- O3-NaScO₂: r²SCAN electron density of states mass 2.8 m_e, effective density of conduction states at 300 K 1.1e+20 per cm³, distance to the next conduction band 1.92 eV, hole mass 1.8 m_e, hole density of states mass 4.2 m_e, effective density of valence states at 300 K 2.1e+20 per cm³
- Ag₂PdAuCl₆ (P1, no. 1): r2SCAN+rVV10 volume 24 Å³/atom
- Rb₅AgAs₂ (P6₃/mmc, no. 194): r2SCAN+rVV10 mean Bader basin volume (Rb) 32.7 Å³, mean Bader basin volume (Ag) 33.9 Å³, mean Bader basin volume (As) 51.7 Å³
- Pd₄Cu₃Ga₂ (P3̄m1, no. 164): r²SCAN elastic constant (C11) 276 GPa, elastic constant (C12) 140 GPa, elastic constant (C13) 107 GPa, elastic constant (C33) 280 GPa, elastic constant (C44) 48.1 GPa, elastic constant (C14) -33.7 GPa